First-principles data

* NbMo3C2N2 (P3m1), +1.2% biaxial strain in the (0001) plane: PBE cell volume per atom 10.7 Å^3/atom
* Sc4Y3N7 (C2/m): r2SCAN+D3(BJ) cell volume per atom 12.7 Å^3/atom
* TiV2NbO8 (C2/m), +2.4% biaxial strain in the (010) plane: MACE-MPA-0 (machine-learned potential) cell volume per atom 11.5 Å^3/atom
* TiNbO4 (No. 115), pressure: 2.5 GPa: PET-OMat-S (machine-learned potential) cell volume per atom 10.4 Å^3/atom